{"compound": "1T-TaS2", "space_group": "P-3m1", "system": "Ru substituting for Ta, 1 in 9", "method": "r²SCAN+rVV10", "substitution energy [eV]": 1.48}
{"compound": "Ti₂SbTe₂", "space_group": "R-3m, rhombohedral", "system": "two-dimensional structure, layer count 3", "method": "DFT-LDA", "density of states within about 0.2 eV of the Fermi level [states/eV per atom]": 0.688}
{"compound": "Hf3Ru2Ir", "space_group": "P4/mmm", "method": "rev-vdW-DF2", "calculated band gap [eV]": 0.00}
{"compound": "Zn₄SSe₂Te", "space_group": "Amm2, orthorhombic", "system": "neutral interstitial zinc (Znᵢ), calculated in a cell of 32 atoms", "method": "GGA-PBEsol", "calculated widest gap near the Fermi level [eV]": 0.508, "calculated gap between filled and empty levels [eV]": 0.508}
{"compound": "rock-salt PbPo (001)", "system": "d_slab = 16.4 Å", "method": "HSE12s", "ionization potential [eV]": 4.72}
{"compound": "Y₃NpSb₄", "space_group": "Pm-3m, cubic", "method": "r2SCAN meta-GGA", "volume [Å³/atom]": 30.2}
{"compound": "Ti₄C₂SbP (11-20)", "space_group": "P-6m2, hexagonal", "system": "d_slab = 6.3 Å", "method": "r2SCAN meta-GGA", "mean distance to the nearest neighbour [Å]": 2.188, "distance between the film's outermost nuclei [Å]": 5.684, "shortest distance between two atoms [Å]": 1.993}
{"compound": "HfTa₃Si₂", "space_group": "Fmm2, orthorhombic", "system": "neutral missing hafnium atom (v_Hf), calculated in a cell of 36 atoms", "method": "GGA-PBEsol", "density of states within about 0.4 eV of the Fermi level [states/eV per atom]": 0.562}
{"compound": "Sr₂MgSn (110)", "space_group": "Fm-3m, cubic", "system": "d_slab = 14.2 Å", "method": "DFT-LDA", "remark": "doubtful: it includes the strain energy of another functional's geometry", "surface energy [J/m2]": 0.63}
{"compound": "ordered Mg₀.₅Hg₀.₅S", "space_group": "R-3m, rhombohedral", "system": "neutral magnesium antisite on the mercury site (Mg_Hg), 28-atom supercell, elemental reference states", "method": "r2SCAN meta-GGA", "formation energy [eV]": -1.08}
{"compound": "RhPt₃Pd₃ (10-11)", "space_group": "R-3, rhombohedral", "system": "d_slab = 11.4 Å", "method": "BEEF-vdW", "density of states within about 0.2 eV of the Fermi level [states/eV per atom]": 1.965}
{"compound": "ZrIr2Cu", "space_group": "P4/mmm", "method": "HSE06 hybrid DFT", "bulk modulus [GPa]": 235}
{"compound": "Pd₂SnPbF₁₂", "space_group": "R-3m, rhombohedral", "method": "r2SCAN meta-GGA", "hole mass (harmonic mean over directions) [m_e]": 3.715}
{"compound": "BaAlBO3F2", "space_group": "P63/m", "system": "neutral Al vacancy, 48-atom cell, from the pure elements", "method": "MACE-MPA-0 (machine-learned potential)", "formation energy [eV]": 10.74}
{"compound": "Au2Sn", "space_group": "I4/mmm", "system": "(101) surface, 13.6 Å film", "method": "r²SCAN+SOC", "remark": "doubtful: it includes the strain energy of another functional's geometry", "surface energy [J/m2]": 0.58}
{"compound": "Hf₄AuC₂S", "space_group": "P-6m2, hexagonal", "system": "carbon-site nitrogen (N_C), site fraction 1/8", "method": "r2SCAN meta-GGA", "density of states within about 0.4 eV of the Fermi level [states/eV per atom]": 0.410}